Calculated properties

Formula  Case  Theory  Remark  Result
wz-Al0.67Sc0.33N with a cation-site Ga concentration of 25%  stress-free, one quasi-random Al20Sc16Ga12N48 cell  r2SCAN+rVV10  -  effective coordination number around Al 4.0; average bond length of Al 1.905 angstrom; effective coordination number around Ga 4.0; average bond length of Ga 1.963 angstrom; effective coordination number around Sc 4.0; average bond length of Sc 2.075 angstrom
non-crystalline Al2O3 with 7.2 surface OH groups per square nanometer  inhibitor layer of hexanethiol (bound by HexSH + OH* → C6H13S* + H2O), 1.11 nm² cell  HSE06-D3(BJ)//r2SCAN+rVV10  r2SCAN+rVV10 missed its lab check on layers' densities and losses; one patch of a glass that a learned potential made; the slab has a lower form  coverage at saturation, defined by site exhaustion or by further molecules gaining over 0.5 eV less than the first 4.5 molecules per nm²
gas-phase dissociation AcOnBu → CH3C(O)OCH2 + nPr  parent molecule: butyl acetate  ωB97M-V//ωB97X-D3(BJ)  not checked against measurements; a structure keeps a stray imaginary mode  bond cleavage energy at 0 K 3.74 eV
non-crystalline HfO2 with 6.7 surface OH groups per square nanometer  reaction [C5H7O2]* + HfI4 → I* + [C5H7O2]HfI3* at a full inhibitor layer of acetylacetone (enol) (bound by Hacac + OH* → C5H7O2* + H2O; 3.3 per nm²), less one molecule per cell,, 1.19 nm² cell  rev-vdW-DF2//r2SCAN+rVV10  not checked against measurements; one patch of a glass that a learned potential made  E(adsorbed products) − E(separated reactants) 0.33 eV
AlI2 adsorbed on Al-terminated Al3Ta(110)  -  rev-vdW-DF2  this method missed its lab check  formation energy relative to Al(s), HI(g) and H2(g) -3.35 eV
amorphous In-Zn-O with In:Zn = 1:5  O atom (bonded to 4 Zn; 3.32 Å from the defect) at interstitial H (charge +1; as a hydroxyl; nearest metals Zn at 2.4 Å, In at 2.8 Å, Zn at 2.8 Å, Zn at 2.8 Å and In at 2.9 Å)  LAK on r2SCAN geometries  such values missed their lab check; a learned potential made the glass; includes a lasting rearrangement of the glass  ¹⁷O C_Q 1.41 MHz
substitutional S on Ti sites at the (011) twin boundary of C54-TiSi2  substituting on the most open Ti site, one solute atom per 1.13 nm², with a the shortest axis and c the longest  r²SCAN  not checked against measurements  segregation energy relative to a substitutional site in bulk TiSi2 (negative = favorable segregation) -0.67 eV
InGaZnO4 (amorphous, quench rate = 3 K/ps)  O atom (bonded to 1 Ga and 3 Zn; 2.73 Å from the defect) at interstitial H (charge -1; as H on metal; nearest metals Ga at 1.7 Å, Zn at 1.8 Å, Ga at 2.5 Å, In at 2.9 Å and In at 3.2 Å)  r²SCAN  such values missed their lab check; a learned potential made the glass; usually not the lowest form at this charge  ¹⁷O C_Q -3.25 MHz; EFG asymmetry parameter η 0.85